Compound	Case	Functional	Remark	Result
a-InGaO (In:Ga = 1:1)	Ga atom (bonded to 4 O at 1.84 to 1.93 Å), defect-free, melt-quenched sample 1	HSE06 on r²SCAN geometries	such values missed their lab check; a learned potential made the glass	C_Q(⁷¹Ga) -20.7 MHz
reduced-density amorphous InGaZnO₄ (ρ = 5.24 g cm⁻³)	Zn atom (bonded to 4 O at 1.92 to 2.01 Å), defect-free, melt-quenched sample 8	r2SCAN	such values missed their lab check; a learned potential made the glass	zinc-67 quadrupolar coupling C_Q 18.0 MHz; quadrupolar asymmetry 0.32